Computed values

Mo((CH3)3CN)2(N(CH3)2)2 adsorbed on Mo(110) precovered with 3.4 N(CH3)2 per nm², supercell area of 1.75 nm² by RPBE//rev-vdW-DF2 (remark: the same calculation in rev-vdW-DF2 missed its lab check on clean surfaces; it binds differently on the clean surface) => ΔΔE_ads vs. clean surface (positive = weaker binding) 1.73 eV